1. Ru(0001), with a quarter layer of O in hcp hollows (2×2), surface Ru atom (bonded to O and 9 Ru, and to 2 C of the adsorbate; 0.9 Å below the adsorbate-free surface's top heavy atom) beside the adsorbed product of the step Ru(dmbd)(CO)3 → Ru(dmbd)(CO)2* + CO* (dmbd = 2,3-dimethylbutadiene), coverage 0.99 per nm²: r2SCAN ΔSCF on r2SCAN+rVV10 geometries (remark: its lab check passed, but had no case like this; the product may have lower forms) core-level Ru 3d5/2 binding energy (from the Fermi level, calibrated to one measured line) 280.25 eV, core-level Ru 3d5/2 binding-energy shift (relative to the substrate's own line) 0.26 eV, initial-state part of the Ru 3d5/2 shift (relative to the substrate's own line) 0.25 eV, final-state (screening) part of the Ru 3d5/2 shift (relative to the substrate's own line) 0.01 eV
2. bare RuAl(110) surface, surface Ru atom (bonded to H, 6 Al and 4 Ru; 0.1 Å above the adsorbate-free surface's top heavy atom) beside reacted MeSH (split into CH3S (on Ru) and H (on Ru)), surface coverage 1.00 nm⁻²: r2SCAN ΔSCF on r2SCAN+rVV10 geometries (remark: its lab check passed, but had no case like this; its calibration, in a metal, may not carry over; other products may be lower) core-level Ru 3d5/2 binding energy (from the Fermi level, calibrated to one measured line) 278.62 eV